First-principles data

| compound | case | theory | remark | result |
|---|---|---|---|---|
| bare diamond(100) with an (2×1) reconstruction of symmetric dimers | C atom (in C2H3O2; bonded to 2 O and C, and to C of the surface) of reacted acetic acid (split into C2H3O2 (on C) and H (on C)), surface coverage 0.99 nm⁻² | r2SCAN ΔSCF on r2SCAN+rVV10 geometries | not checked against measurements; other products may be lower | core-level C 1s binding-energy shift (relative to C bonded to 2 O and C in gaseous AcOH) -2.09 eV; initial-state part of the C 1s shift (relative to C bonded to 2 O and C in gaseous AcOH) 0.57 eV; final-state (screening) part of the C 1s shift (relative to C bonded to 2 O and C in gaseous AcOH) -2.66 eV |
| clean (110) surface of copper | C atom (in CH3; bonded to 3 H, and to 2 Cu of the surface) of the adsorbed product of the step AlMe3 → AlMe2* + Me*, surface coverage 0.93 nm⁻² | r2SCAN ΔSCF on r2SCAN+rVV10 geometries | not checked against measurements; the product may have lower forms | core-level C 1s binding-energy shift (relative to C bonded to 3 H and Al in gaseous AlMe3, after adding the adsorbate-free surface's work function) -1.52 eV; initial-state part of the C 1s shift (relative to C bonded to 3 H and Al in gaseous AlMe3, after adding the adsorbate-free surface's work function) 1.57 eV; final-state (screening) part of the C 1s shift (relative to C bonded to 3 H and Al in gaseous AlMe3, after adding the adsorbate-free surface's work function) -3.09 eV |
| hydroxylated monoclinic HfO2(-111), with 2.3 terminal OH and 2.3 bridging OH per nm² | C atom (bonded to 2 H, C and Ru) of intact adsorbed RuCpEt(CO)2, coverage 0.76 per nm² | PBEsol ΔSCF on r2SCAN+rVV10 geometries | not checked against measurements | core-level C 1s binding-energy shift (relative to C bonded to 2 H, C and Ru in gaseous RuCpEt(CO)2) -0.34 eV |
| hydroxylated wurtzite ZnO(10-10), with 3.0 terminal OH, 3.0 bridging OH and 3.0 H2O per nm² | C atom (in C4H13N2Si; bonded to 3 H and N; one of 4 alike) of the adsorbed product of the step O-H* + SiH(NMe2)3 → O-SiH(NMe2)2* + HNMe2, coverage 0.75 per nm² | HSE06 ΔSCF on r2SCAN+rVV10 geometries | not checked against measurements; the product may have lower forms | core-level C 1s binding-energy shift (relative to C bonded to 3 H and N in gaseous SiH(NMe2)3) -0.63 eV |